Computed values

hafnon (hafnium silicate), oxygen divacancy, most stable configuration of each charge state / HSE06 hybrid DFT (remark: its two charges lie on unlike sites or axes; not checked against measurements) / transition level above the valence band top at a hydrostatic volume change of -1.5% (+4/+2): 3.287 eV / transition level above the valence band top at a hydrostatic volume change of +1.5% (+4/+2): 3.405 eV / transition level above the valence band top at +2% biaxial strain in the (001) plane (+4/+2): 3.397 eV / transition level above the valence band top at -1% strain under uniaxial stress along [100] in the most favourable orientation (+4/+2): 3.300 eV / transition level above the valence band top at +1% strain under uniaxial stress along [100] in the most favourable orientation (+4/+2): 3.330 eV
α-Al2O3 (space group R-3c), vacancy of Al, in its lowest form at each charge / HSE06 hybrid DFT (remark: the supercell may bias an open shell's anisotropy; not checked against measurements) / transition level above the valence band top at a hydrostatic volume change of -1.5% (-2/-3): 1.915 eV / transition level above the valence band top at a hydrostatic volume change of +1.5% (-2/-3): 1.856 eV / transition level above the valence band top at -2% biaxial strain in the (001) plane (-2/-3): 1.885 eV / transition level above the valence band top at +2% biaxial strain in the (001) plane (-2/-3): 1.687 eV / transition level above the valence band top at -1% strain under uniaxial stress along [100] in the most favourable orientation (-2/-3): 1.898 eV / transition level above the valence band top at +1% strain under uniaxial stress along [100] in the most favourable orientation (-2/-3): 1.861 eV
3C-silicon carbide (space group F-43m), carbon–silicon divacancy, most stable configuration of each charge state / HSE06 hybrid DFT (remark: not checked against measurements) / transition level above the valence band top at a hydrostatic volume change of -1.5% (+1/0): 1.079 eV / transition level above the valence band top at a hydrostatic volume change of +1.5% (+1/0): 1.160 eV / transition level above the valence band top at -2% biaxial strain in the (001) plane in the most favourable orientation (+1/0): 0.988 eV / transition level above the valence band top at +2% biaxial strain in the (001) plane in the most favourable orientation (+1/0): 1.064 eV / transition level above the valence band top at -1% strain under uniaxial stress along [110] in the most favourable orientation (+1/0): 1.041 eV / transition level above the valence band top at +1% strain under uniaxial stress along [110] in the most favourable orientation (+1/0): 1.096 eV
rock salt magnesium oxide, Pt at the Mg position, most stable configuration of each charge state / HSE06 hybrid DFT (remark: the supercell may bias an open shell's anisotropy; not checked against measurements) / transition level above the valence band top at a hydrostatic volume change of -1.5% (+1/0): 3.348 eV / transition level above the valence band top at a hydrostatic volume change of +1.5% (+1/0): 3.276 eV / transition level above the valence band top at -2% biaxial strain in the (001) plane in the most favourable orientation (+1/0): 3.504 eV / transition level above the valence band top at +2% biaxial strain in the (001) plane in the most favourable orientation (+1/0): 3.301 eV / transition level above the valence band top at -1% strain under uniaxial stress along [110] in the most favourable orientation (+1/0): 3.334 eV / transition level above the valence band top at +1% strain under uniaxial stress along [110] in the most favourable orientation (+1/0): 3.270 eV
beta-gallium(III) oxide, pair made of N at the O position and the H interstitial, most stable configuration of each charge state / HSE06 hybrid DFT (remark: the pair may not be bound; the supercell may bias an open shell's anisotropy; its two charges lie on unlike sites or axes; not checked against measurements) / transition level above the valence band top at a hydrostatic volume change of -1.5% (+3/+2): 0.848 eV / transition level above the valence band top at a hydrostatic volume change of +1.5% (+3/+2): 0.928 eV / transition level above the valence band top at +2% biaxial strain in the (001) plane (+3/+2): 0.474 eV / transition level above the valence band top at -1% strain under uniaxial stress along [100] (+3/+2): 1.061 eV / transition level above the valence band top at +1% strain under uniaxial stress along [100] (+3/+2): 0.707 eV
baddeleyite (zirconium dioxide), Cr at the Zr position, most stable configuration of each charge state / HSE06 hybrid DFT (remark: the supercell may bias an open shell's anisotropy; not checked against measurements) / transition level above the valence band top at a hydrostatic volume change of -1.5% (-1/-2): 4.570 eV / transition level above the valence band top at a hydrostatic volume change of +1.5% (-1/-2): 4.331 eV / transition level above the valence band top at -2% biaxial strain in the (001) plane (-1/-2): 4.971 eV / transition level above the valence band top at +2% biaxial strain in the (001) plane (-1/-2): 4.025 eV / transition level above the valence band top at -1% strain under uniaxial stress along [100] (-1/-2): 4.506 eV / transition level above the valence band top at +1% strain under uniaxial stress along [100] (-1/-2): 4.392 eV
bixbyite yttria, O vacancy, most stable configuration of each charge state / HSE06 hybrid DFT (remark: the supercell may bias an open shell's anisotropy; not checked against measurements) / transition level above the valence band top at a hydrostatic volume change of -1.5% (+2/+1): 3.020 eV / transition level above the valence band top at a hydrostatic volume change of +1.5% (+2/+1): 3.088 eV / transition level above the valence band top at -2% biaxial strain in the (001) plane in the most favourable orientation (+2/+1): 3.000 eV / transition level above the valence band top at +2% biaxial strain in the (001) plane in the most favourable orientation (+2/+1): 3.064 eV / transition level above the valence band top at -1% strain under uniaxial stress along [110] in the most favourable orientation (+2/+1): 3.055 eV / transition level above the valence band top at +1% strain under uniaxial stress along [110] in the most favourable orientation (+2/+1): 3.069 eV
beta-silicon nitride (space group P6₃/m), Ge at the N position, most stable configuration of each charge state / HSE06 hybrid DFT (remark: its two charges lie on unlike sites or axes; not checked against measurements) / transition level above the valence band top at a hydrostatic volume change of -1.5% (+3/+1): 0.752 eV / transition level above the valence band top at a hydrostatic volume change of +1.5% (+3/+1): 0.440 eV / transition level above the valence band top at -2% biaxial strain in the (001) plane (+3/+1): 1.005 eV / transition level above the valence band top at +2% biaxial strain in the (001) plane (+3/+1): 0.199 eV / transition level above the valence band top at -1% strain under uniaxial stress along [100] in the most favourable orientation (+3/+1): 0.676 eV / transition level above the valence band top at +1% strain under uniaxial stress along [100] in the most favourable orientation (+3/+1): 0.555 eV
diamond cubic silicon, W interstitial, most stable configuration of each charge state / HSE06 hybrid DFT / transition level above the valence band top at a hydrostatic volume change of -1.5% (+1/0): 0.340 eV / transition level above the valence band top at a hydrostatic volume change of +1.5% (+1/0): 0.382 eV / transition level above the valence band top at -2% biaxial strain in the (001) plane in the most favourable orientation (+1/0): 0.235 eV / transition level above the valence band top at +2% biaxial strain in the (001) plane in the most favourable orientation (+1/0): 0.233 eV / transition level above the valence band top at -1% strain under uniaxial stress along [110] in the most favourable orientation (+1/0): 0.280 eV / transition level above the valence band top at +1% strain under uniaxial stress along [110] in the most favourable orientation (+1/0): 0.332 eV
IGZO (space group P2/m), pair made of Sn at the In position and an In vacancy, no cation disorder, lowest-energy defect geometry at each charge / HSE06 hybrid DFT (remark: the supercell may bias an open shell's anisotropy; not checked against measurements) / transition level above the valence band top at a hydrostatic volume change of -1.5% (-1/-2): 1.251 eV / transition level above the valence band top at a hydrostatic volume change of +1.5% (-1/-2): 1.284 eV / transition level above the valence band top at -2% biaxial strain in the (001) plane (-1/-2): 1.327 eV / transition level above the valence band top at +2% biaxial strain in the (001) plane (-1/-2): 1.193 eV / transition level above the valence band top at -1% strain under uniaxial stress along [100] (-1/-2): 1.282 eV / transition level above the valence band top at +1% strain under uniaxial stress along [100] (-1/-2): 1.251 eV
hexagonal gallium nitride, Ir interstitial, most stable configuration of each charge state / HSE06 hybrid DFT (remark: not checked against measurements) / transition level above the valence band top at a hydrostatic volume change of -1.5% (+1/0): 2.289 eV / transition level above the valence band top at a hydrostatic volume change of +1.5% (+1/0): 2.255 eV / transition level above the valence band top at -2% biaxial strain in the (001) plane (+1/0): 2.385 eV / transition level above the valence band top at +2% biaxial strain in the (001) plane (+1/0): 2.018 eV / transition level above the valence band top at -1% strain under uniaxial stress along [100] in the most favourable orientation (+1/0): 2.196 eV / transition level above the valence band top at +1% strain under uniaxial stress along [100] in the most favourable orientation (+1/0): 2.179 eV
baddeleyite-type hafnia, pair made of C at the O position and Si at the Hf position, most stable configuration of each charge state / HSE06 hybrid DFT (remark: its two charges lie on unlike sites or axes; not checked against measurements) / transition level above the valence band top at a hydrostatic volume change of -1.5% (+2/-2): 3.469 eV / transition level above the valence band top at a hydrostatic volume change of +1.5% (+2/-2): 3.404 eV / transition level above the valence band top at -2% biaxial strain in the (001) plane (+2/-2): 3.473 eV / transition level above the valence band top at +2% biaxial strain in the (001) plane (+2/-2): 3.437 eV / transition level above the valence band top at -1% strain under uniaxial stress along [100] (+2/-2): 3.458 eV / transition level above the valence band top at +1% strain under uniaxial stress along [100] (+2/-2): 3.399 eV
alpha-quartz silica, Bi at the Si position, most stable configuration of each charge state / HSE06 hybrid DFT (remark: the supercell may bias an open shell's anisotropy; not checked against measurements) / transition level above the valence band top at a hydrostatic volume change of -1.5% (+1/0): 2.094 eV / transition level above the valence band top at a hydrostatic volume change of +1.5% (+1/0): 1.988 eV / transition level above the valence band top at -2% biaxial strain in the (001) plane (+1/0): 2.160 eV / transition level above the valence band top at -1% strain under uniaxial stress along [100] in the most favourable orientation (+1/0): 2.056 eV / transition level above the valence band top at +1% strain under uniaxial stress along [100] in the most favourable orientation (+1/0): 1.982 eV
diamond-cubic germanium (space group Fd-3m), F interstitial, most stable configuration of each charge state / HSE06 hybrid DFT / transition level above the valence band top at a hydrostatic volume change of -1.5% (+1/-1): 0.110 eV / transition level above the valence band top at a hydrostatic volume change of +1.5% (+1/-1): 0.194 eV / transition level above the valence band top at +2% biaxial strain in the (001) plane in the most favourable orientation (+1/-1): 0.050 eV / transition level above the valence band top at -1% strain under uniaxial stress along [110] in the most favourable orientation (+1/-1): 0.086 eV / transition level above the valence band top at +1% strain under uniaxial stress along [110] in the most favourable orientation (+1/-1): 0.146 eV
wurtzite aluminum nitride, interstitial Al, most stable configuration of each charge state / HSE06 hybrid DFT (remark: not checked against measurements) / transition level above the valence band top at a hydrostatic volume change of -1.5% (+3/+1): 3.747 eV / transition level above the valence band top at a hydrostatic volume change of +1.5% (+3/+1): 3.584 eV / transition level above the valence band top at -2% biaxial strain in the (001) plane (+3/+1): 3.689 eV / transition level above the valence band top at +2% biaxial strain in the (001) plane (+3/+1): 3.585 eV / transition level above the valence band top at -1% strain under uniaxial stress along [100] in the most favourable orientation (+3/+1): 3.670 eV / transition level above the valence band top at +1% strain under uniaxial stress along [100] in the most favourable orientation (+3/+1): 3.627 eV
Si2N2O (space group Cmc21), Al on Si's site, in its lowest form at each charge / HSE06 hybrid DFT (remark: the supercell may bias an open shell's anisotropy; not checked against measurements) / transition level above the valence band top at a hydrostatic volume change of -1.5% (+1/0): 0.068 eV / transition level above the valence band top at a hydrostatic volume change of +1.5% (+1/0): 0.028 eV / transition level above the valence band top at -2% biaxial strain in the (001) plane (+1/0): 0.141 eV / transition level above the valence band top at +2% biaxial strain in the (001) plane (+1/0): 0.017 eV / transition level above the valence band top at -1% strain under uniaxial stress along [100] (+1/0): 0.062 eV / transition level above the valence band top at +1% strain under uniaxial stress along [100] (+1/0): 0.028 eV